DFT results

Formula, Symmetry, System, Method, Remark, Substitution energy [eV]
Ti2CN, R-3m, "Pb(Ti) defect, 1 in 14", PET-OMat-S (machine-learned potential), -, 9.0
Pd4Al3Ge (palladium aluminum germanide), R3, "Sn(Ge) defect, 1 in 4", MACE-MPA-0 (machine-learned potential), -, 0.2
Ba2MgInGe2 (barium magnesium indium germanide), Pmm2, "Cd(Mg) defect, 1 in 4", DFT (PBEsol), -, -0.1
ordered Cd0.75Zn0.25Se, P-43m, "Au(Zn) defect, 1 in 4", DFT (PBE), -, 2.1
alpha-cristobalite GeO2, P41212, "Si(Ge) defect, 1 in 8", PBE+D3, doubtful: it includes the strain energy of another functional's geometry, -3.3
ordered Ga0.5Al0.5N, P3m1, "Zn(Ga) defect (site 2 of 2), 1 in 8", LAK, doubtful: it includes the strain energy of another functional's geometry, 2.5
YScAlN3 (yttrium scandium aluminum nitride), P1, "Ti(Sc) defect (site 2 of 2), 1 in 4", LAK, doubtful: it includes the strain energy of another functional's geometry, 0.9
ordered Si0.5Sn0.5, R3m, "Sb(Sn) defect (next to 4 Sn), 1 in 16", DFT (PBEsol), -, 0.2
Ti2AlN (titanium aluminum nitride), P63/mmc, "W(Ti) defect, 1 in 16", DFT (PBE), doubtful: it includes the strain energy of another functional's geometry, 1.8
ordered PbS0.6Se0.2Te0.2, R3m, "Bi(Pb) defect (site 1 of 5), 1 in 20", DFT (r2SCAN), doubtful: it includes the strain energy of another functional's geometry, 1.3
YRu3AlSi (yttrium ruthenium aluminum silicide), P-6m2, "Lu(Y) defect, 1 in 6", DFT (PBEsol), -, 0.2
BeF2, P6222, "Au substituting for Be, 1 in 9", PET-OMat-S (machine-learned potential), -, 7.9